Simulation summary

Formula & Symmetry & System & Theory & Remark & Maximum zone-center phonon frequency (no LO-TO splitting) [cm⁻¹] \\
\hline
half-Heusler YNiBi & F-43m & +1% biaxial strain in the (001) plane & optB88-vdW & without LO-TO splitting & 177 \\
Al$_{4}$Co$_{2}$Pt & R-3m & - & DFT-PBEsol & without LO-TO splitting & 382 \\
BaMoBiO6 & P312 & - & PET-OMat-S (machine-learned potential) & without LO-TO splitting & 661 \\
Be$_{2}$Cd$_{3}$S$_{5}$ & Imm2 & - & PET-OMat-S (machine-learned potential) & without LO-TO splitting & 537 \\